First-principles data

isoferroplatinum (FePt3), +1.6% equibiaxial strain in (001) | WC (remark: not the ground state) | magnetization M 1.07 Bohr magnetons per atom [measured: unstrained FePt3 (disordered, Fm-3m): saturation moment per atom = 1 μB (disordered by plastic deformation, 24.9 at.% Fe)]
Ti3V2WRh3Ga3 [Imm2] | r2SCAN+D3(BJ) | ΔHf -0.56 eV atom⁻¹
cubic antiperovskite Sr3NSb, -3% equibiaxial strain in (001) | AM05 | mean atomic volume 26.1 A^3/atom
MgCd2SSe2 [P3m1] | PET-OMat-S (machine-learned potential) (remark: without LO-TO splitting) | highest Γ-point phonon frequency 261 cm⁻¹